First-principles data

According to DFT (r2SCAN), S substituting for Co at the Σ9 (221)[1-10] symmetric tilt grain boundary in fluorite CoSi2 (0.79 solute atoms per nm²) (remark: not checked against measurements; the solute's site lies off the boundary plane) has a segregation energy from the same sort of site in bulk CoSi2 (negative if bound) (most stable site) of 0.12 eV.